DFT results

When the reaction BuPO3H2 → O2P(OH)Bu* + H* (by O-H scission, opening one of the surface's Si-Si bonds; BuPO3H2 = butylphosphonic acid) on 2×1-reconstructed Si(100) with both atoms of each dimer terminated by one H apiece (1.18 nm² periodic slab model) is calculated with optB88-vdW//r²SCAN+rVV10 (remark: r2SCAN+rVV10 missed its lab check on barriers; a lower path may exist), the activation energy Ea referenced to the adsorbed state is 1.10 eV and the saddle-point energy relative to the isolated reactants is 0.27 eV.

We ran HSE06-D3(BJ)//r²SCAN+rVV10 on the etch step (*O)3Si(OH) + HCl(g) → (*O)3SiCl + H2O(g) (HCl replacing OH) on α-quartz SiO2(10-10) with 7.6 vicinal silanols per nm² (lateral cell size: 1.31 nm²) (remark: r2SCAN+rVV10 missed its lab check on barriers) and found that its forward barrier from the adsorbed state is 1.41 eV, its ΔETS vs. isolated reactants is 1.00 eV and its reverse barrier from the adsorbed products is 1.08 eV.